C4H12Br6O4Ta2 in P-1, at 0.5 GPa
functional: rVV10
remark: doubtful
hole mass (harmonic mean over directions): 3.946 m_e

C2H2Cl4 in P21/c
functional: r2SCAN
remark: doubtful
hole mass (harmonic mean over directions): 3.078 m_e